Formula & Symmetry & Method & Density [g/cm³] & Energy above competing phases [meV/atom] & Cohesive energy [eV/atom] & experiment \\
\hline
Bi2SnK2 & Ibam, #72 & r²SCAN+rVV10 & 4.94 & 41 & 2.44 & - \\
AgVO3 & R32 & DFT-PBE & 1.14 & 48 & 5.10 & AgVO3 (orthorhombic): density = 5200 kg/m³ \\